Computed values

YNi4Al (space group P-6m2) (-1% biaxial strain in the (10-10) plane) was studied in SevenNet-0 (machine-learned potential), where its energy relative to the unstrained cell equals 2.046 meV/atom and its mean in-plane stress, positive in tension equals -2.337 GPa.
Within PET-MAD-S 1.6 (machine-learned potential), SnSiGe2 (space group I-42d) (-1% biaxial strain in the (001) plane) is found to have an energy relative to the unstrained cell of 1.588 meV/atom and a mean in-plane stress, positive in tension of -1.038 GPa.
hexagonal sodium antimonide (biaxial ε∥ = -0.8%, (0001) plane) was studied in PET-OMAD-S (machine-learned potential), where its energy relative to the unstrained cell equals 0.649 meV/atom and its mean in-plane stress, positive in tension equals -0.460 GPa.
TiZrBa2O6 (space group P4mm) (biaxial ε∥ = -1.5%, (001) plane) was studied in DFT-PBEsol, where its energy relative to the unstrained cell equals 7.053 meV/atom and its mean in-plane stress, positive in tension equals -5.340 GPa.
zirconium titanate (ZrTiO4) (space group I-4m2) (biaxial ε∥ = -1%, (001) plane) was studied in rigid-ion Morse (force field), where its energy relative to the unstrained cell equals 3.338 meV/atom and its mean in-plane stress, positive in tension equals -4.164 GPa.
SnGe6Pb (space group Pm) (+2% biaxial strain in the (100) plane) was studied in GFN1-xTB (tight binding), where its energy relative to the unstrained cell equals 6.363 meV/atom and its mean in-plane stress, positive in tension equals 1.871 GPa.
NbTa2Si6 (space group C222) (+2% biaxial strain parallel to (001), zero out-of-plane strain) was studied in DFT-PBEsol, where its energy relative to the unstrained cell equals 15.43 meV/atom and its mean in-plane stress, positive in tension equals 8.348 GPa.
Within DFT-PBE, Cd2SSe (space group P-4m2) (under uniaxial strain of -1% in the [100] direction) is found to have an energy relative to the unstrained cell of 0.483 meV/atom and a uniaxial stress, positive in tension of -0.465 GPa.
NbTaC2 (space group P-6m2) (under uniaxial strain of +1% in the [11-20] direction) was studied in PET-OMat-S (machine-learned potential), where its energy relative to the unstrained cell equals 0.125 meV/atom and its uniaxial stress, positive in tension equals 0.389 GPa.
Within GFN1-xTB (tight binding), Sn3SiGe4 (space group P-43m) (biaxial ε∥ = -1.2%, (001) plane) is found to have an energy relative to the unstrained cell of 1.950 meV/atom and a mean in-plane stress, positive in tension of -0.984 GPa.
HZO (HfZrO4) (space group P-4m2) (biaxial ε∥ = -1.5%, (001) plane) was studied in DFT (LDA), where its energy relative to the unstrained cell equals 9.630 meV/atom and its mean in-plane stress, positive in tension equals -9.846 GPa.
Ru4Ge3C (space group R3) (under uniaxial strain of +0.5% in the [0001] direction) was studied in DFT-PBE, where its energy relative to the unstrained cell equals 0.289 meV/atom and its uniaxial stress, positive in tension equals 1.423 GPa.
Within DFT-PBE, a sheet of Mo2SSe3 (uniaxially strained by +2% along a shortest lattice vector) is found to have an energy relative to the unstrained cell of 3.716 meV/atom and a uniaxial stress, positive in tension of 1.982 N/m.
GaIn3P4 (space group R3m) (under uniaxial strain of +1.5% in the [0001] direction) was studied in GFN1-xTB (tight binding), where its energy relative to the unstrained cell equals 1.737 meV/atom and its uniaxial stress, positive in tension equals 1.484 GPa.
Within DFT-PBEsol, chalcopyrite silver indium selenide (+2% biaxial strain parallel to (001), zero out-of-plane strain) is found to have an energy relative to the unstrained cell of 7.392 meV/atom and a mean in-plane stress, positive in tension of 2.071 GPa.
Within DFT-PBEsol, Ga4P2SbAs (space group Cm) (biaxial ε∥ = -2.4%, (001) plane) is found to have an energy relative to the unstrained cell of 11.74 meV/atom and a mean in-plane stress, positive in tension of -3.446 GPa.